PBEsol gives Cd1 S2 Te1 Zn2 (P3m1) (remark: doubtful: the gap is so narrow that the bands may be inverted) a direction-averaged hole mass m$_{h}$ (harmonic mean) of 0.186 m_0.
r2SCAN gives Ba2SrB2O6 (C2/m) (remark: doubtful) a direction-averaged hole mass m$_{h}$ (harmonic mean) of 1.964 m_0.
r2SCAN gives Ir1 Rb1 Se2 (R3m) a direction-averaged hole mass m$_{h}$ (harmonic mean) of 0.919 m_0.
r2SCAN+rVV10 predicts that KHI2 (C2/c) has a direction-averaged hole mass m$_{h}$ (harmonic mean) of 0.753 m_0.
PBEsol predicts that Hg1 S2 Se1 Zn2 (Imm2) has a direction-averaged hole mass m$_{h}$ (harmonic mean) of 0.181 m_0, a VRH shear modulus G of 24.51 GPa, a VRH-averaged elastic modulus E of 65.62 GPa, a Poisson's ratio (Voigt–Reuss–Hill average) of 0.339 and a longitudinal sound velocity v$_{l}$ (polycrystalline) of 4.114 km s⁻¹.
LDA predicts that LiSrAs (P4/nmm) has a direction-averaged hole mass m$_{h}$ (harmonic mean) of 0.248 m_0, a VRH shear modulus G of 33.71 GPa, a VRH-averaged elastic modulus E of 81.93 GPa, a C$_{11}$ of 102.6 GPa and a C$_{12}$ of 18.24 GPa.
r2SCAN predicts that Mg2 O6 Sn1 Ti1 (R3) has a direction-averaged hole mass m$_{h}$ (harmonic mean) of 1.685 m_0 and a max. Γ phonon freq. (computed cell) of 684.8 cm^-1.
PBEsol+D3 gives ordered Al$_{0.75}$In$_{0.25}$P$_{0.5}$As$_{0.25}$Sb$_{0.25}$ (P1) a direction-averaged hole mass m$_{h}$ (harmonic mean) of 0.231 m_0.
LDA predicts that Al1 Bi2 O6 Sc1 (R3) (remark: doubtful) has a direction-averaged hole mass m$_{h}$ (harmonic mean) of 2.030 m_0.
TASK gives Ga1 O4 Ta1 (Cmmm) a direction-averaged hole mass m$_{h}$ (harmonic mean) of 1.718 m_0.
r2SCAN predicts that Li1 Mg1 Na1 Se2 (I$\bar{4}$m2) has a direction-averaged hole mass m$_{h}$ (harmonic mean) of 0.793 m_0.
r2SCAN gives Al1 Cu3 O6 Y2 (C2/m) a direction-averaged hole mass m$_{h}$ (harmonic mean) of 2.543 m_0.